HSE06 ΔSCF on r2SCAN geometries run on InGaZnO₄ with an amorphous structure, Zn atom (with a share of the trapped electrons; neighbours O at 1.87 and 2.07 Å; H at 2.20 Å; nearest metal Ga at 2.32 Å; 1.87 Å from the defect) at an O vacancy holding one H (charge -1; as H on metal; the missing O was bonded to 1 Ga and 2 Zn; nearest metals Zn at 1.9 Å, Ga at 2.0 Å, Zn at 2.1 Å, Ga at 2.6 Å and Zn at 2.9 Å) (remark: not checked against measurements; a learned potential made the glass; metals trap two of the electrons, and in HSE06 such forms are almost never as stable as charge +1; includes a lasting rearrangement of the glass; without the cell's charged background, about 0.2 eV higher per unit of positive charge) finished: core-level Zn 2p binding-energy shift (relative to its element's mean in the defect-free film) = 0.38 eV
PBE0-D3(BJ)//ωB97X-D3(BJ) run on gaseous MoCl4I, name: tetrachloroiodomolybdenum (remark: not checked against measurements; a ground state's spin is unsure) finished: adiabatic ionization energy = 8.91 eV
rev-vdW-DF2 run on cyclo[C(CH₂CH₃)(O)CHCHCHCHCH]_ads → cyclo[C(CH₂CH₃)(O)CHCCHCHCH]_ads + H_ads at the ruthenium (0001) surface finished: C-H distance in the transition state (breaking bond) = 1.67 Å, magnitude of the transition state's imaginary frequency (rigid slab) = 857 cm-1, net Bader charge on the adsorbate in the transition state = -0.96 e, zero-point correction to the forward barrier = -0.18 eV
r2SCAN+rVV10 run on freestanding ZrO₂ membrane with (001) faces and 6 cation layers, derived from the tetragonal P42/nmc polymorph, indexed on a 3.6 × 3.6 × 5.2 Å cell, 1×2 cell, bare (remark: not checked against measurements) finished: surface stress along the cell's 5.08 Å edge (positive if tensile) = 1.96 N/m, surface stress perpendicular to the cell's 5.08 Å edge (positive if tensile) = 1.97 N/m, magnitude of the shear surface stress along the cell's 5.08 Å edge = 5.86 N/m
HSE06-D3(BJ)//r2SCAN+rVV10 run on a-SiO₂ surface terminated by 4.1 Si-CH₃ nm⁻², reaction C-H* + RuO4 → C-(RuO4·H)*, 1.45 nm² cell (remark: not checked against measurements; may include the release of crowding strain; one patch of a glass that a learned potential made; the slab may have a lower form) finished: reaction energy (from the separated reactants to the adsorbed products, with the surface annealed) = -1.90 eV
rev-vdW-DF2//r2SCAN+rVV10 run on bare TiN film surface, (100) orientation, reaction ZnEt2 → ZnEt* + Et* (dissociative adsorption), 1.16 nm² cell (remark: not checked against measurements) finished: adsorption energy before reaction (negative if bound) = -0.92 eV, reaction energy (from the separated reactants to the product) = -0.33 eV
LDA on rescaled PBEsol geometries run on Cu (Fm3̄m), (465) facet, unreconstructed, vicinal to (111) (remark: not checked against measurements) finished: surface energy = 1.94 J/m2; vs measured: Cu (Fm-3m): mean surface energy = 1.78 J/m²
LC-ωPBE-D3(BJ)/SMD//B3LYP-D4 run on cleavage of the In–O bond by H₂O₂ (O–O bond retained) in water for the In(OH)F(H₂O)-OIn(OH)₂(H₂O) cluster model of In₂O₃, 3 further explicit waters, etchant at 1 mol/L, an alternative to the lowest path found, a path on which the metal first binds the new group (remark: this method missed its lab check; the metal has fewer neighbors than in many solids, so may react far more easily than its film; the metal may hold too few waters; ωB97M-V's barriers on metals are below measured ones; forms with a further bridge, which can be much lower, were left out) finished: Gibbs energy barrier at 25 °C (largest rise from the reactants or any minimum reached first) = 47.9 kJ/mol
r2SCAN+rVV10 on r2SCAN geometries run on Si(100)-(2×1), with one Cl on each dimer atom, then modified (Cl replaced by F: 0.8 per nm²), recoil ejection of F from the surface, kick along the outward normal to the F atom, which has 1 F-Si bond to the surface and lies 0.44 Å below the highest atom, 1.18 nm² cell at 0 K (remark: the same calculation in r2SCAN missed its lab check on differences between elements' cohesive energies) finished: frozen-atom removal energy (to take neutral F far away with every atom frozen) = 5.80 eV
RPBE run on isolated Mo adatom on Mo(110) biaxially stretched by 1.5% (remark: the same calculation in r2SCAN+rVV10 missed its lab check on metal adatoms) finished: adsorption energy from the free atom (negative if bound) = -4.726 eV
RPBE at r2SCAN's lattice run on polar orthorhombic HfO₂ (Pca2₁), complex formed by an interstitial H atom and a C-on-O substitution, charge -3, at a 4-fold site of O, C1 symmetry finished: mean distance from H to 2 Hf neighbours (for the defect's H) = 2.016 Å, mean distance from C to 4 Hf neighbours (for the defect's C) = 2.102 Å
CCSD(T)//ωB97X-D3(BJ) run on the gas-phase silylation CuCl + SiH4 → Cu(SiH3) + HCl (remark: not checked against measurements) finished: reaction enthalpy at 298 K = 64.9 kJ/mol
ωB97M-V//ωB97X-D3(BJ) run on the gas-phase dissociation WF5(OSiMe3)⁻ → WF4(OSiMe3)⁻ + F (remark: not checked against measurements; a ground state's spin is unsure) finished: dissociation energy at 0 K = 5.69 eV
r2SCAN-D4//ωB97X-D3(BJ) run on gaseous SiH(NHMe), name: hydrido(methylamido)silicon (remark: not checked against measurements; more diffuse functions might bind the anion more; the ion is at best metastable) finished: adiabatic electron affinity = 0.18 eV, anion vertical detachment energy = 0.40 eV
r2SCAN meta-GGA run on amorphous In-Zn oxide (In:Zn = 2:1), In atom (bonded to 5 O; 2.73 Å from the defect) at interstitial H (charge -1; as a hydroxyl; nearest metals In at 2.6 Å, Zn at 2.7 Å, In at 2.7 Å, In at 2.7 Å and Zn at 2.8 Å) (remark: such values missed their lab check, which had only other elements; a learned potential made the glass; it may ionize in a larger cell; metals trap two of the electrons, and in HSE06 such forms are almost never as stable as charge +1) finished: quadrupole coupling C_Q of ¹¹⁵In = -219 MHz, field-gradient asymmetry η = 0.16
transition-state theory on r2SCAN+rVV10 run on bare Pt(111), reaction [C2H4O]H* + HfCl4 → [C2H4O]HfCl3* + HCl at a full inhibitor layer of ethanol (bound by EtOH → C2H5O* + ½ H2; 4.2 per nm²), 1.67 nm² cell, gas at 10 Pa (remark: not checked against measurements; from a constrained structure, not a true saddle; the reference layer relaxed to a lower form; with estimated vibrations) finished: log10 of the net rate per site in s⁻¹, ignoring competing reactions (150 °C) = -1.0, log10 of the net rate per site in s⁻¹, ignoring competing reactions (250 °C) = 1.7, log10 of the net rate per site in s⁻¹, ignoring competing reactions (350 °C) = 3.1